DFT results

compound; system; method; remark; standard potential E° vs. SHE [V]
aqueous half-reaction [MoO2(H2O)4]²⁺ + H⁺ + e⁻ ⇌ [MoO(OH)(H2O)4]²⁺; -; PBE0-D3(BJ)/SMD//B3LYP-D4 with 12 explicit outer waters; the method's mean absolute error on like measurements is 0.19 V; 0.33
the aqueous half-reaction [RuF5(H2O)]⁻ + e⁻ ⇌ [RuF5(H2O)]²⁻; -; PBE0-D3(BJ)/SMD//B3LYP-D4 with 12 explicit outer waters; the method's mean absolute error on like measurements is 0.19 V; 0.48
aqueous half-reaction [Fe(OH)4]⁻ + H⁺ + e⁻ ⇌ [Fe(OH)3(H2O)]⁻; -; PBE0-D3(BJ)/SMD//B3LYP-D4 with 12 explicit outer waters; the method's mean absolute error on like measurements is 0.19 V; 0.27
aqueous half-reaction [MoOF3(HF)(H2O)] + H⁺ + e⁻ ⇌ [MoF4(H2O)2]; -; PBE0-D3(BJ)/SMD//B3LYP-D4 with no outer waters; "the same calculation in ωB97M-V/SMD missed its lab check; the method's mean absolute error on like measurements is 0.38 V; a structure keeps a stray imaginary mode"; 0.26
aqueous half-reaction [CuO(H2O)4]⁺ + H2O + H⁺ + e⁻ ⇌ [Cu(OH)(H2O)5]⁺; -; r2SCAN-D4/SMD//B3LYP-D4 with 12 explicit outer waters; the method's mean absolute error on like measurements is 0.30 V; 2.31
aqueous [FeCl2(H2O)4]⁺/[FeCl2(H2O)4] redox couple; -; r2SCAN-D4/SMD//B3LYP-D4 with 12 explicit outer waters; the method's mean absolute error on like measurements is 0.30 V; 0.41
aqueous half-reaction [Fe(NH3)2(H2O)4]³⁺ + e⁻ ⇌ [Fe(NH3)2(H2O)4]²⁺; -; r2SCAN-D4/SMD//B3LYP-D4 with no outer waters and a literature proton hydration energy; "the same calculation in ωB97M-V/SMD missed its lab check; the method's mean absolute error on like measurements is 0.26 V"; 0.92
the aqueous half-reaction [VF(H2O)5]²⁺ + e⁻ ⇌ [VF(H2O)5]⁺; -; r2SCAN-D4/SMD//B3LYP-D4 with no outer waters and a literature proton hydration energy; "the same calculation in ωB97M-V/SMD missed its lab check; the method's mean absolute error on like measurements is 0.26 V"; -0.41
aqueous half-reaction [WO2(OH)2(H2O)2] + H⁺ + e⁻ ⇌ [WO(OH)3(H2O)2]; -; PBE0-D3(BJ)/SMD//B3LYP-D4 with no outer waters; "the same calculation in ωB97M-V/SMD missed its lab check; the method's mean absolute error on like measurements is 0.38 V"; -0.60
aqueous half-reaction [Au(OH)3(H2O)] + 2 H⁺ + 2 e⁻ ⇌ [Au(OH)(H2O)] + 2 H2O; -; ωB97M-V/C-PCM//B3LYP-D4 with no outer waters; the same calculation in ωB97M-V/SMD missed its lab check; 1.36
aqueous half-reaction [RuF4(H2O)2]⁻ + e⁻ ⇌ [RuF4(H2O)2]²⁻; -; ωB97M-V/SMD//B3LYP-D4 with 12 explicit outer waters; the method's mean absolute error on like measurements is 0.19 V; -0.56
aqueous half-reaction [Pd(OH)2(H2O)4]²⁺ + 2 H⁺ + 2 e⁻ ⇌ [Pd(H2O)4]²⁺ + 2 H2O; -; ωB97M-V/C-PCM//B3LYP-D4 with no outer waters; the same calculation in ωB97M-V/SMD missed its lab check; 1.96
aqueous half-reaction [MoCl2(OH)3(H2O)]⁻ + H⁺ + e⁻ ⇌ [MoCl2(OH)2(H2O)2]⁻; -; LC-ωPBE-D3(BJ)/SMD//B3LYP-D4 with no outer waters; "the same calculation in ωB97M-V/SMD missed its lab check; the method's mean absolute error on like measurements is 0.44 V"; -0.24
aqueous half-reaction [CrCl(H2O)5]²⁺ + e⁻ ⇌ [CrCl(H2O)4]⁺ + H2O; -; r2SCAN-D4/SMD//B3LYP-D4 with no outer waters and a literature proton hydration energy; "the same calculation in ωB97M-V/SMD missed its lab check; the method's mean absolute error on like measurements is 0.26 V"; -0.24
aqueous half-reaction [Cu(C2H4N4)(H2O)5]²⁺ + e⁻ ⇌ [Cu(C2H4N4)(H2O)2]⁺ + 3 H2O; ligand, in any protonation state: 3-amino-1,2,4-triazole; ωB97M-V/C-PCM//B3LYP-D4 with no outer waters and a literature proton hydration energy; the same calculation in ωB97M-V/SMD missed its lab check; 0.94
the aqueous half-reaction [CeO(H2O)6]²⁺ + e⁻ ⇌ [Ce(OH)2(H2O)5]⁺; -; r2SCAN-D4/SMD//B3LYP-D4 with 12 explicit outer waters; "the method's mean absolute error on like measurements is 0.30 V; Ce's f orbital was held fixed, which can move it by several kJ/mol"; 0.50
aqueous half-reaction [Ce(HO2)2(H2O)5]²⁺ + e⁻ ⇌ [Ce(HO2)2(H2O)5]⁺; ligand, in any protonation state: peroxide; r2SCAN-D4/SMD//B3LYP-D4 with no outer waters and a literature proton hydration energy; "the same calculation in ωB97M-V/SMD missed its lab check; the method's mean absolute error on like measurements is 0.26 V; Ce's f orbital was held fixed, which can move it by several kJ/mol"; 0.06
aqueous half-reaction [WO2Cl2(H2O)2] + H⁺ + e⁻ ⇌ [WOCl2(OH)(H2O)2]; -; ωB97M-V/C-PCM//B3LYP-D4 with no outer waters; the same calculation in ωB97M-V/SMD missed its lab check; 0.05
the aqueous half-reaction [NiF2(H2O)4]⁺ + e⁻ ⇌ [NiF2(H2O)4]; -; r2SCAN-D4/SMD//B3LYP-D4 with 12 explicit outer waters; the method's mean absolute error on like measurements is 0.30 V; 1.88
the aqueous half-reaction [VO(OH)(H2O)4]⁺ + e⁻ ⇌ [V(OH)3(H2O)3]; -; ωB97M-V/SMD//B3LYP-D4 with no outer waters and a literature proton hydration energy; "this method missed its lab check; the method's mean absolute error on like measurements is 0.49 V"; 0.22
aqueous half-reaction [Cu(NH2OH)(H2O)5]²⁺ + e⁻ ⇌ [Cu(NH2OH)(H2O)3]⁺ + 2 H2O; ligand, in any protonation state: hydroxylamine; PBE0-D3(BJ)/SMD//B3LYP-D4 with no outer waters and a literature proton hydration energy; "the same calculation in ωB97M-V/SMD missed its lab check; the method's mean absolute error on like measurements is 0.38 V"; 0.52
the aqueous half-reaction [SnF3(OH)3]²⁻ + 2 H⁺ + 2 e⁻ ⇌ [SnF3(OH)]²⁻ + 2 H2O; -; ωB97M-V/SMD//B3LYP-D4 with no outer waters; "this method missed its lab check; the method's mean absolute error on like measurements is 0.49 V"; -0.08
aqueous half-reaction [MoOF4(H2O)] + e⁻ ⇌ [MoOF4(H2O)]⁻; -; ωB97M-V/SMD//B3LYP-D4 with no outer waters and a literature proton hydration energy; "this method missed its lab check; the method's mean absolute error on like measurements is 0.49 V"; 1.23
aqueous half-reaction [MnF(H2O)5]²⁺ + e⁻ ⇌ [MnF(H2O)5]⁺; -; ωB97M-V/SMD//B3LYP-D4 with 12 explicit outer waters; the method's mean absolute error on like measurements is 0.19 V; 1.35
the aqueous half-reaction [Co(C2H4NO2)(H2O)4]²⁺ + e⁻ ⇌ [Co(C2H4NO2)(H2O)4]⁺; ligand, in any protonation state: glycinate; ωB97M-V/SMD//B3LYP-D4 with 12 explicit outer waters; the method's mean absolute error on like measurements is 0.19 V; 1.15
aqueous half-reaction [MoO3(OH)]⁻ + 2 H2O + e⁻ ⇌ [MoO(OH)5]²⁻; -; ωB97M-V/C-PCM//B3LYP-D4 with no outer waters and a literature proton hydration energy; the same calculation in ωB97M-V/SMD missed its lab check; -1.54
aqueous half-reaction [Ir(OH)5(H2O)]⁻ + H⁺ + e⁻ ⇌ [Ir(OH)4(H2O)2]⁻; -; PBE0-D3(BJ)/SMD//B3LYP-D4 with 12 explicit outer waters; the method's mean absolute error on like measurements is 0.19 V; 0.63
aqueous [RuF(OH)2(H2O)3]⁺/[RuF(OH)2(H2O)3] redox couple; -; ωB97M-V/SMD//B3LYP-D4 with 12 explicit outer waters; the method's mean absolute error on like measurements is 0.19 V; 1.02
aqueous half-reaction [Mn(NH3)4(H2O)2]³⁺ + e⁻ ⇌ [Mn(NH3)4(H2O)2]²⁺; -; PBE0-D3(BJ)/SMD//B3LYP-D4 with 12 explicit outer waters; the method's mean absolute error on like measurements is 0.19 V; 0.92
aqueous half-reaction [Cu(C4H13N3)(H2O)2]²⁺ + e⁻ ⇌ [Cu(C4H13N3)(H2O)]⁺ + H2O; ligand, in any protonation state: diethylenetriamine; ωB97M-V/SMD//B3LYP-D4 with no outer waters and a literature proton hydration energy; "this method missed its lab check; the method's mean absolute error on like measurements is 0.49 V"; 0.01
the aqueous half-reaction [SnF4(H2O)2] + 2 e⁻ ⇌ [SnF4]²⁻ + 2 H2O; -; ωB97M-V/SMD//B3LYP-D4 with 12 explicit outer waters plus a DLPNO-CCSD(T) correction found without them; the method's mean absolute error on like measurements is 0.09 V; -0.27
aqueous half-reaction [Co(HO2)(H2O)5]²⁺ + e⁻ ⇌ [Co(HO2)(H2O)5]⁺; ligand, in any protonation state: peroxide; ωB97M-V/SMD//B3LYP-D4 with no outer waters and a literature proton hydration energy; "this method missed its lab check; the method's mean absolute error on like measurements is 0.49 V; a ligand is largely a radical, so the oxidation state is only formal"; 1.18